Task: estimate the DFT-PBEsol result for the neutral B self-interstitial in cubic YB6 (No. 221) (Y-rich case, periodic cell with 28 atoms).
Answer: formation energy 3.91 eV

Task: estimate the vdW-DF result for a neutral O vacancy in alpha-SnO (No. 129) (O-rich chemical potentials, 32 atoms per supercell, biaxial ε∥ = -0.75% in (001)) (remark: doubtful: it includes the strain energy of another functional's geometry).
Answer: formation energy 3.67 eV

Q: What does MS2 give for a neutral Mg vacancy (site 6 of 6) in monoclinic ordered MgS0.5Se0.5 (No. 8) (36-site supercell, all Δμ = 0 relative to the elemental phases) (remark: doubtful: it includes the strain energy of another functional's geometry)?
A: The formation energy is 5.34 eV.

Q: What does rev-vdW-DF2 give for the neutral Mo self-interstitial in triclinic ordered MoS0.5Se1.5 (No. 2) (24-site supercell, all Δμ = 0 relative to the elemental phases)?
A: The formation energy is 4.95 eV.

Task: estimate the DFT-PBEsol result for a neutral O interstitial in Li2TaNbO6 (R3) (40-atom cell, from the pure elements).
Answer: formation energy 1.61 eV

Task: estimate the PET-OMat-S+D3(BJ) (machine-learned potential) result for a neutral Zn-on-Ge antisite in trigonal ZnGeN2 (No. 156) (36-site supercell, all Δμ = 0 relative to the elemental phases).
Answer: formation energy 0.68 eV

Task: estimate the MACE-MPA-0+D3(BJ) (machine-learned potential) result for a neutral O vacancy (2-fold site) in monoclinic Y2Hf2O7 (No. 12) (33-site supercell, all Δμ = 0 relative to the elemental phases).
Answer: formation energy 6.12 eV

Q: What does PET-OMat-S+D3(BJ) (machine-learned potential) give for a neutral interstitial H atom in monoclinic Pb2AlNbO6 (No. 6) (30-site supercell, all Δμ = 0 relative to the elemental phases)?
A: The formation energy is 0.75 eV.

Task: estimate the PET-OMat-S (machine-learned potential) result for the neutral In self-interstitial in trigonal ordered In0.5Sc0.5N (No. 156) (in-plane strain: -1% biaxial, plane: (0001), cell size: 36 atoms, μi = μi(pure element)).
Answer: formation energy 5.08 eV

Task: estimate the DFT-PBEsol result for a neutral As vacancy in Ga4AsSb3 (Amm2) (32-atom cell, from the pure elements) (remark: doubtful: it includes the strain energy of another functional's geometry).
Answer: formation energy 2.79 eV

Q: What does MACE-MPA-0 (machine-learned potential) give for a neutral Y interstitial in A-type Y2O3 (P-3m1) (30-atom cell, Y-rich)?
A: The formation energy is 4.49 eV.

Q: What does DFT (LDA) give for a neutral Cr vacancy in CrSe2 (P63/mmc) (under +1% of biaxial strain in the (0001) plane, 24-atom cell, Se-rich) (remark: doubtful: it includes the strain energy of another functional's geometry)?
A: The formation energy is 2.30 eV.

Task: estimate the LAK result for a neutral O vacancy (site 2 of 4) in rhombohedral AgInPt3O8 (No. 160) (26-site supercell, all Δμ = 0 relative to the elemental phases) (remark: doubtful: it includes the strain energy of another functional's geometry).
Answer: formation energy 2.56 eV

Q: What does MACE-MPA-0 (machine-learned potential) give for a neutral Ge vacancy in GeSiO4 (P21212) (24-atom cell, from the pure elements)?
A: The formation energy is 9.72 eV.

Q: What does MACE-MPA-0 (machine-learned potential) give for a neutral C vacancy in NbC (I4/mmm) (under -0.8% of biaxial strain in the (001) plane, 32-atom cell, Nb-rich)?
A: The formation energy is -1.33 eV.

Q: What does DFT-PBEsol give for the neutral Sn self-interstitial in α-Sn (No. 227) (32-site supercell, all Δμ = 0 relative to the elemental phases)?
A: The formation energy is 1.70 eV.

Q: What does DFT (r2SCAN) give for a neutral interstitial F atom in B1 ScN (Sc-rich case, periodic cell with 32 atoms)?
A: The formation energy is 1.06 eV.

Q: What does DFT-PBE give for a neutral Ga vacancy (site 2 of 5) in monoclinic Ga5AlN6 (No. 8) (36-site supercell, all Δμ = 0 relative to the elemental phases) (remark: doubtful: it includes the strain energy of another functional's geometry)?
A: The formation energy is 7.37 eV.

Q: What does WC give for a neutral Ga-on-Al antisite (site 1 of 2) in InGa4Al2Sb7 (Cm) (42-atom cell, from the pure elements) (remark: doubtful: it includes the strain energy of another functional's geometry)?
A: The formation energy is 0.07 eV.

Q: What does DFT (r2SCAN) give for a neutral Si-on-Ni antisite in monoclinic RuNiSi2 (No. 4) (32-site supercell, all Δμ = 0 relative to the elemental phases)?
A: The formation energy is 3.09 eV.

Q: What does DFT (LDA) give for a neutral Y-on-Sc antisite (site 1 of 2) in monoclinic YGaSc4N6 (No. 10) (24-site supercell, all Δμ = 0 relative to the elemental phases) (remark: doubtful: it includes the strain energy of another functional's geometry)?
A: The formation energy is 0.31 eV.

Task: estimate the SevenNet-0 (machine-learned potential) result for a neutral Si vacancy in β-SrSi2 (Sr-rich case, periodic cell with 30 atoms).
Answer: formation energy -0.28 eV

Task: estimate the DFT-PBE result for a neutral Mo vacancy (site 2 of 2) in orthorhombic ordered W0.25Mo0.75S2 (No. 44) (24-site supercell, all Δμ = 0 relative to the elemental phases) (remark: doubtful: it includes the strain energy of another functional's geometry).
Answer: formation energy 6.50 eV

Task: estimate the MACE-MPA-0 (machine-learned potential) result for a neutral B vacancy in hexagonal BaInBO3F2 (No. 190) (48-site supercell, all Δμ = 0 relative to the elemental phases).
Answer: formation energy 7.78 eV